matlockite PbFCl, 2 GPa; GGA-PBEsol (remark: doubtful); mh* (harmonic average over directions): 0.892 m₀